formula  symmetry  system  functional  result
orthorhombic Zr2TaN3  #71  -  HSE06 hybrid DFT  density of states within about 0.2 eV of the Fermi energy 0.293 states/eV per atom
tetragonal MnGaSi  #139  +2% (001) biaxial strain  HISS  density of states within about 0.2 eV of the Fermi energy 0.165 states/eV per atom; strain energy per atom 11.71 meV/atom; direction-averaged in-plane stress σ_ip (positive for tension) 7.016 GPa